Simulation summary

| Compound | System | Theory | Remark | Reaction energy of the ligand's uptake [eV] |
|---|---|---|---|---|
| fluorinated alpha-Al2O3(0001), 15.3 F/nm² | reaction Al* + F* + Hhfac(g) → Al(hfac)* + HF(g) at a top Al atom (originally bonded to 3 O and 3 F), 1.37 nm² cell | HSE06-D3(BJ)//r2SCAN+rVV10 | not checked against measurements; a state may be metastable | 1.60 |
| alpha-AlF3 (01-12), 5-fold coordinated site | reaction Al* + F* + NH3(g) → Al(NH2)* + HF(g) at a top Al atom (originally bonded to 5 F), 1.92 nm² cell | HSE06-D3(BJ)//r2SCAN+rVV10 | not checked against measurements | 0.38 |
| non-crystalline HfF4 | reaction Hf(hfac)3* + F* + Hhfac(g) → Hf(hfac)4* + HF(g) at a top Hf atom (originally bonded to 6 F), 1.39 nm² cell | HSE06-D3(BJ)//r2SCAN+rVV10 | not checked against measurements; a state may be metastable; crowded by its periodic images; includes a rearrangement of the surface; one site of one small amorphous model | 0.48 |
| fluorinated monoclinic HfO2(-111), with 18.3 F per nm² | reaction Hf(CH3COO)2* + F* + CH3COOH(g) → Hf(CH3COO)3* + HF(g) at a top Hf atom (originally bonded to already come out onto the surface, 6.3 Å from its site, and has 6 F), in a rebuilt form of the surface, 1.31 nm² cell | rev-vdW-DF2//r2SCAN+rVV10 | not checked against measurements; crowded by its periodic images; includes a rearrangement of the surface; the surface has many rebuilt forms, and lower ones may exist; the surface is metastable, as it has a lower form | -0.34 |
| pristine monoclinic ZrO2(-111) | reaction Zr(CH3COO)* + CH3COOH(g) → Zr(CH3COO)2* + H* (on O) at a top Zr atom (originally bonded to 6 O), 1.33 nm² cell | HSE06-D3(BJ)//r2SCAN+rVV10 | not checked against measurements; a state may be metastable | -1.94 |